{"compound": "reaction CpH* → (Cp)* + H* on Al-terminated γ-TiAl(110)", "method": "harmonic transition-state theory on RPBE//rev-vdW-DF2", "remark": "the reactant is unbound in this method, so this means little", "log10 of the forward rate constant in s⁻¹ (200 °C)": 7.2, "log10 of the forward rate constant in s⁻¹ (300 °C)": 8.3, "log10 of the forward rate constant in s⁻¹ (400 °C)": 9.2}
{"compound": "H atom transfer from adsorbed CNH to the Si-terminated Mo₅Si₃(110) surface, leaving CN*", "method": "harmonic transition-state theory on RPBE//rev-vdW-DF2", "log10 of the forward rate constant in s⁻¹ (200 °C)": 6.8, "log10 of the forward rate constant in s⁻¹ (300 °C)": 7.9, "log10 of the forward rate constant in s⁻¹ (400 °C)": 8.7, "log10 of the backward rate constant in s⁻¹ (300 °C, per site at unit coverages)": 3.0}